DFT results

ScBiO4 in Cmmm, orthorhombic / vdW-DF3-opt1 / G_VRH 69.39 GPa / modulus of elasticity (Hill average) 181.6 GPa / Poisson's ratio from the Hill-averaged bulk and shear moduli 0.309 / longitudinal wave velocity of the polycrystalline aggregate 6.077 km/s / shear sound speed (polycrystalline) 3.196 km/s / Debye temperature from elastic constants 453.1 K
In5AlAs6 in Pm / PET-MAD-S 1.6 (machine-learned potential) / G_VRH 26.58 GPa / modulus of elasticity (Hill average) 69.07 GPa / Poisson's ratio from the Hill-averaged bulk and shear moduli 0.299 / HV (empirical estimate) 4.013 GPa / longitudinal wave velocity of the polycrystalline aggregate 4.184 km/s / shear sound speed (polycrystalline) 2.238 km/s